Simulation summary

Q: What does GGA-PBE give for an atomically thin sheet of carbon (at an in-plane biaxial strain of +1.5%) (remark: doubtful)?
A: The WF is 4.36 eV.

Q: What does DFT-LDA give for the orthorhombic CoNiSi₂(010) surface [No. 31] (t_film = 10.4 Å)?
A: The WF is 4.97 eV.

Q: What does GGA-PBEsol give for the orthorhombic HfMoSi(010) surface [No. 62] (t_film = 5.2 Å)?
A: The WF is 4.09 eV.

Task: estimate the GGA-PBEsol result for the tetragonal LaSbTe(100) surface [No. 129] (t_film = 10.9 Å).
Answer: WF 4.34 eV

Q: What does GGA-PBEsol give for the monoclinic Ti₂GeSi₃(001) surface [No. 13] (t_film = 8.6 Å)?
A: The WF is 3.92 eV.

Q: What does GGA-PBEsol give for the orthorhombic Si₅C(100) surface [No. 44] (t_film = 7.1 Å)?
A: The WF is 4.94 eV.

Q: What does r2SCAN meta-GGA give for an atomically thin sheet of monoclinic Mo₂VS₄Se₂ [No. 8] (1 layer thick) (remark: doubtful)?
A: The WF is 5.59 eV.

Task: estimate the rev-vdW-DF2 result for an atomically thin sheet of monoclinic CrAsSe₄ [No. 10] (2 monolayers).
Answer: WF 5.74 eV

Task: estimate the GGA-PBE result for a thin (110)-oriented layer of MgRh (thickness ≈ 11 Å, Ni substituted for the outermost Rh).
Answer: WF 3.83 eV

Q: What does RPBE give for the orthorhombic HfTiSi₂(010) surface [No. 26] (t_film = 15.4 Å)?
A: The WF is 3.52 eV.

Task: estimate the PBE+D3(BJ) result for the (100) surface of Si3C2Ge [I-4m2] (9.8 Å film).
Answer: WF 4.64 eV

Task: estimate the GGA-PBEsol result for a thin (001)-oriented layer of copper (thickness ≈ 7 Å, Sn substituted for the outermost Cu).
Answer: WF 3.79 eV